{"formula": "ordered Sn0.5Si0.5O2", "sg": "Cmmm", "case": "neutral Si vacancy defect, 24-atom cell, from the pure elements", "xc": "MACE-MPA-0+D3(BJ) (machine-learned potential)", "defect formation energy [eV]": 13.44}
{"formula": "ordered MoS1.5Te0.5", "sg": "P3m1", "case": "neutral S vacancy defect (site 1 of 3), 24-atom cell, from the pure elements", "xc": "PET-OMat-S (machine-learned potential)", "remark": "doubtful: it includes the strain energy of another functional's geometry", "defect formation energy [eV]": 3.19}